crystal & space group & functional & quadrupole coupling size (Mn) [MHz] & highest NQR line (Mn) [MHz] \\
\hline
C$_6$H$_{20}$CuMnO$_{16}$ & P-1 & r²SCAN+U+rVV10 & 17.9 & 4.96 \\